HSE06+D3 gives a nanosheet of Mo2S3Te (space group No. 12) (2 monolayers) an ionization potential (IP) of 6.4 eV.
GGA-PBEsol gives the (010) facet of ScBiSe3 (space group No. 11) (5.9 Å thin film) an ionization potential (IP) of 4.9 eV.
LDA predicts that a nanosheet of Y2GeCl2 (space group No. 164) (2 monolayers) has an ionization potential (IP) of 4.7 eV.
TASK gives the (100) surface of GaAl4N5 (space group I-4) (10.4 Å film) an ionization potential (IP) of 5.7 eV.
LDA predicts that the (100) facet of LaVO4 (space group No. 125) (8.6 Å thin film) has an ionization potential (IP) of 7.2 eV.
r2SCAN+D3(BJ)-ATM predicts that a nanosheet of V2Pt3S3Se7 (space group No. 8) (1-layer-thick film) (remark: doubtful) has an ionization potential (IP) of 5.4 eV.
vdW-DF-cx predicts that a nanosheet of CaMgP2Se6 (space group No. 146) (4 monolayers) has an ionization potential (IP) of 6.2 eV.
rVV10 gives a sheet of Bi5SbSe3Te6 (space group Cm) (2 layers) (remark: doubtful) an ionization potential (IP) of 5.4 eV.